First-principles data

- Hf1 Nb7 Ta1 in No. 8: SG4 N(E) within ~0.4 eV of EF 1.383 states/eV per atom, energy relative to the composition-weighted average of Ta2Nb7 and Hf2Nb7 in their C2/m forms 5.517 meV atom⁻¹